Calculated properties

When the gas-phase reaction Ti(NH2)3(NMe2) → Ti(NH2)3 + NMe2 is calculated with a collision-limit estimate on ωB97M(2)//PBE0-D3(BJ) (remark: not checked against measurements), the log10 of an upper bound on the high-pressure rate constant in s⁻¹ (200 °C) is -16.1, the log10 of an upper bound on the high-pressure rate constant in s⁻¹ (300 °C) is -9.9 and the log10 of an upper bound on the high-pressure rate constant in s⁻¹ (400 °C) is -5.6.

We ran BEEF-vdW on rescaled rev-vdW-DF2 geometries on Ru in place of one Si atom 4.6 Å below the Si-terminated NiSi2(111) surface (Ru relaxes off the site) (remark: the same calculation in rev-vdW-DF2 missed its lab check on pure metals) and found that its substitution energy (Ru taken from solid Ru, Si returned to solid Si) is -0.04 eV.

We ran r2SCAN meta-GGA on aluminum at a substitutional site in rhodium (remark: the same calculation in PBEsol missed its lab check) and found that its isotropic principal value of the elastic dipole (positive if it expands the crystal) is -0.3 eV.

We ran DFT (PBEsol) on the Ti adatom on Al/Ti-terminated Cmmm Al2Ti(010) (ideal surface, lowest-energy termination, a < b setting) (remark: the same calculation in r2SCAN missed its lab check on pure metals' adatoms; its lowest form is Ti on Al's site plus Al adatom; uses lower magnetic states in which it wasn't relaxed) and found that its migration barrier (along [100]) is 0.60 eV, its activation energy of diffusion, formation plus migration (along [100], stoichiometric crystal at 300 °C) is 3.01 eV, its migration barrier counted from the lowest metastable state on its path (along [100]) is 0.54 eV, its migration barrier (across [100]) is 0.60 eV, its activation energy of diffusion, formation plus migration (across [100], stoichiometric crystal at 300 °C) is 3.01 eV and its migration barrier counted from the lowest metastable state on its path (across [100]) is 0.54 eV.